Simulation summary

4H-SiC (P63mc) doped with bismuth to 1.3×10²¹ cm⁻³ (2.78% of the carbon sites), periodic supercell, dopant charge state q = 0, h site next to 4 Si, undoped r2SCAN cell parameters, site point group 3m, SOC not included / TASK on r²SCAN geometries (remark: not checked against measurements; another form is close in energy, and other methods may prefer it) / doping-induced conduction band edge shift (aligned at the host cores): -0.238 eV / spectral weight retained by the conduction band edge: 86 % / atom-projected weight of Bi at the conduction band edge E_C: 5.0 % / difference in conduction band edge energy between spin channels (minority minus majority): 0.112 eV
I-doped β-Ga2O3 (C2/m, 2.78% of O sites substituted, 1.6×10²¹ cm⁻³), periodic array of neutral dopants, site beside 3 Ga (1 of them tetrahedral), at the undoped r2SCAN lattice, no spin-orbit coupling / r2SCAN (remark: not checked against measurements; forms that distort the whole host were lower) / doping-induced conduction band edge shift (aligned at the host cores): 0.032 eV / spectral weight retained by the conduction band edge: 92 % / atom-projected weight of I at the conduction band edge E_C: 1.5 %